Calculated properties

monoclinic As3 Na1 Si2 (space group Cc) / a fit to the RPA's screening (on r2SCAN's bands) / range-separation parameter μ: 1.15 Å⁻¹
tetragonal Ca2 La2 Li12 Te3 (space group P4/nmm) / PBEsol / rigidity modulus: 13 GPa / Young's modulus: 34 GPa
Ni7Zn (space group Fm-3m) / phonons alone in PBEsol, with the spins held in order, at 300 K / electronic mean free path ℓ (300 K, phonon scattering only): 37.0 nm / phonon contribution to the electrical resistivity at 300 K: 3.27 μΩ·cm
rhombohedral Cu1 Se3 Sn1 Y1 (space group R3m) / HSE06 / calculated direct band gap: 1.15 eV
tetragonal As1 Mo1 Nb1 O10 Zr1 (space group P4<sub>2</sub>) / r2SCAN+rVV10 / formation energy from the elements: -2.42 eV atom⁻¹
rhombohedral C1 Mg1 N3 Sc1 (space group R3m) / DD-r2SCANH / calculated band gap: 4.54 eV
orthorhombic Be1 Ge3 O7 (space group Cmcm) / r²SCAN / formation energy from the elements: -1.85 eV atom⁻¹
trigonal As2 Mo1 Te2 (space group P3m1), temperature: 300 / HSE06+D3 (remark: without scattering by electrons) / lattice thermal conductivity along the most conductive direction at 300 K from the Boltzmann transport equation with HSE06: 15.81 W m⁻¹ K⁻¹ / directionally averaged lattice thermal conductivity κ<sub>L</sub> of the isotopically pure crystal at 300 K from the HSE06 phonon BTE: 11.66 W m⁻¹ K⁻¹ / BTE-calculated a-axis lattice thermal conductivity κ<sub>L</sub> at T = 300 K at the HSE06 level: 15.81 W m⁻¹ K⁻¹ / lattice contribution to the thermal conductivity along b at 300 K (Boltzmann transport, HSE06 hybrid functional): 15.81 W m⁻¹ K⁻¹ / c-axis κ<sub>l</sub> at T = 300 K obtained by solving the BTE at the HSE06 level: 2.02 W m⁻¹ K⁻¹